Computed values

rhombohedral Al₅AsSb₄ (R3m, No. 160), +3% strain along [11̄00], no Poisson relaxation by DD-r²SCANH+SOC => theoretical E_gap 0.90 eV
tetragonal GaAuI₄ (I4̄, No. 82), fixed AgGaI₄ cell by DFT-LDA => theoretical direct band gap 1.727 eV
rhombohedral Zn₃Mg₂S₃Te₂ (R3m, No. 160) by r2SCAN meta-GGA => enthalpy of formation -0.96 eV/atom
cubic AlW (Pm3̄m, No. 221) by PET-OMAD-S (machine-learned potential) => enthalpy of formation 0.35 eV/atom
trigonal MoZrGeS₆ (P3m1, No. 156) by MVS => near-Fermi-level density of states (DOS, window half-width ≈ 0.2 eV) 0.187 states/eV per atom
tetragonal Fe₂CaSi₂N (I4/mmm, No. 139) by PBEsol+DMFT => largest screened d-shell local moment in the paramagnetic phase 0.977 Bohr magnetons, largest instantaneous d-shell magnetic moment 1.912 Bohr magnetons, ratio of the quasiparticle effective mass to the band mass 2.607
orthorhombic Al₂InSbAs₂ (Immm, No. 71) by PET-OMAD-S (machine-learned potential) => enthalpy of formation -0.07 eV/atom
Y2VAsO8 (I-4m2) by DFT (PBEsol) => effective mass of electrons 2.10 m₀
rhombohedral NaAsSe₂ (R3̄m, No. 166) by PET-OMat-S (machine-learned potential) => Voigt–Reuss–Hill shear modulus 23.54 GPa, Young's modulus E in the Hill approximation 58.94 GPa, elastic modulus C11 83.41 GPa, elastic modulus C12 23.30 GPa, elastic modulus C13 22.77 GPa, elastic modulus C33 57.20 GPa
monoclinic SnMg₃CaN₄ (Cm, No. 8) by DFT (PBEsol) => Voigt–Reuss–Hill shear modulus 50.06 GPa, Young's modulus E in the Hill approximation 129.4 GPa, Hill-averaged Poisson ratio 0.292, longitudinal acoustic velocity (polycrystalline average) 6.642 km s⁻¹, speed of sound (shear waves, polycrystal) 3.600 km s⁻¹
cubic Ba₄C₃F (Pm3̄m, No. 221) by r²SCAN-L => near-Fermi-level density of states (DOS, window half-width ≈ 0.2 eV) 1.548 states/eV per atom
hexagonal YGe₂ (P6/mmm, No. 191) by HSE06 hybrid DFT (remark: without LO-TO splitting) => top zone-centre optical mode 200 cm⁻¹
In4Se3 (R-3m) by vdW-DF3-opt1 => near-Fermi-level density of states (DOS, window half-width ≈ 0.2 eV) 0.428 states/eV per atom
cubic RuNbAs (F4̄3m, No. 216) by PET-OMat-S+D3(BJ) (machine-learned potential) => bulk elastic modulus 186 GPa
trigonal Cr₂VSiC₄ (P3m1, No. 156) by RPA@r²SCAN => enthalpy of formation 0.29 eV/atom
tetragonal CuMnN (P4/nmm, No. 129), at a pressure of 12 GPa by DFT-LDA => near-Fermi-level density of states (DOS, window half-width ≈ 0.2 eV) 0.404 states/eV per atom, near-EF spin polarization 22.00 %, maximum local spin moment 2.548 Bohr magnetons